DFT results

trigonal AcIn(PO$_4$)$_2$ [P$\bar{3}$] / r2SCAN with spin–orbit coupling / valence-band spin splitting Δ$_v$ 0.00 meV / valence-band spin-splitting coefficient α 0.00 eV Å / conduction band spin-splitting energy 0.00 meV / conduction band spin splitting parameter α$_c$ 0.00 eV Å
tetragonal PdCu$_4$ intermetallic [P4$_2$/m] / r2SCAN / shear modulus μ 50.9 GPa / Young's modulus 139 GPa / lateral contraction ratio ν 0.36 / volumetric mass density 9.80 g/cm3 / modulus of hydrostatic compression 168 GPa / Ranganathan–Ostoja-Starzewski anisotropy index 1.8